When the reaction O-H* + AlMe2(OiPr) → O-AlMe2* + iPrOH (first ligand exchange) on α-cristobalite SiO2(101) with 4.9 single silanols per nm² (1.63 nm² cell) is calculated with HSE06-D3(BJ)//r2SCAN+rVV10, the slab LUMO energy relative to vacuum after the reaction step (any gaseous product removed) is -1.48 eV.